An O atom (bonded to 3 Ga; 2.58 Å from the defect) at an O vacancy (charge +2; the missing O was bonded to 1 Ga and 3 Zn; nearest metals Ga at 2.3 Å, Zn at 2.6 Å, Zn at 3.1 Å, Zn at 3.5 Å and Ga at 3.6 Å) in underdense amorphous InGaZnO4 of density 5.53 g/cm³ was studied in LAK on r2SCAN geometries (remark: such values missed their lab check; a learned potential made the glass), where its ¹⁷O quadrupolar coupling constant C_Q equals 4.98 MHz.